Calculated properties

r2SCAN gives CuZn3Ga (Cmcm) an E_form of 0.0 eV per atom. HSE06 predicts that CaAl2Te4 (P4/nbm) has a computed E_gap of 2.0 eV.